## Ca$_{3}$MgTcO$_{6}$ (R$\bar{3}$c)
r2SCAN results
bulk modulus: 121 GPa

## Ni$_{2}$CoS$_{6}$ (Pnnm)
r2SCAN results
bulk modulus: 99 GPa

## LiMn2N3 (Cmc21)
r2SCAN results
bulk modulus: 105 GPa

## TiMoO4F2 (Pm)
r2SCAN+rVV10 results
bulk modulus: 62 GPa

## FeAsTe (Pbca)
r2SCAN results
bulk modulus: 116 GPa

## ZrSnO$_{4}$ (Cmmm)
r2SCAN results
bulk modulus: 209 GPa

## ZrCrSi (P$\bar{6}$2m)
r2SCAN results
bulk modulus: 138 GPa

## V2Mn6Ru16CuAl6Si (Fm-3m)
r2SCAN results
bulk modulus: 234 GPa